First-principles data

## bare Ru(0001) slab, HfCl4 adsorbed on a full inhibitor layer of pivalic acid (bound by tBuCOOH → C5H9O2* + ½ H2; 3.8 per nm²), less one molecule per cell,, 1.57 nm² surface unit cell
transition-state theory on rev-vdW-DF2//r2SCAN+rVV10 results
remark: not checked against measurements; it binds more strongly between the inhibitors; with estimated vibrations
log10 of the rate constant of molecular desorption in s⁻¹ (150 °C): 12.5

## zinc-blende SiGe, Y(Si) defect, atomically ordered alloy, net magnetization 1 μB/cell (q = 0), 0 μB/cell (q = -1)
DFT (r2SCAN) results
remark: such values missed their lab check
emission width at 0 K (electron capture at charge 0): 0.06 eV

## amorphous Si3N4 with 4.3 F and 4.3 NH per nm², inhibitor layer of aniline (bound by aniline → C6H6N* + H*, opening a bond of the surface), 1.16 nm² cell
rev-vdW-DF2//r2SCAN+rVV10 results
remark: r2SCAN+rVV10 missed its lab check on layers' densities and losses; one patch of a glass that a learned potential made; the slab has a lower form; this layer may not form
reaction energy per added molecule (from 0 to 0.9 per nm²): -1.33 eV
reaction energy per added molecule (from 0.9 to 1.7 per nm²): -1.17 eV
reaction energy per added molecule (from 1.7 to 2.6 per nm²): -0.98 eV
reaction energy per added molecule (from 2.6 to 3.4 per nm²): -0.82 eV
reaction energy per added molecule (from 3.4 to 4.3 per nm²): -0.40 eV

## the aqueous cleavage of the Al-O bond of Al(OH)F(H2O)-OAl(OH)2(H2O) (a cluster model of Al2O3) by HF with H3O⁺, 3 further explicit waters, etchant at 1 mol/L, its parts already together, a path on which the metal first binds the new group
ωB97M-V/C-PCM//B3LYP-D4 results
remark: this method missed its lab check; the change with temperature is unreliable; the metal has fewer neighbors than in many solids, so may react far more easily than its film; the metal may hold too few waters; ωB97M-V's barriers on metals are below measured ones; forms with a further bridge, which can be much lower, were left out
log10 of the Eyring rate per bond in s⁻¹ (80 °C, 1 mol/L of preassociated etchant): 3.7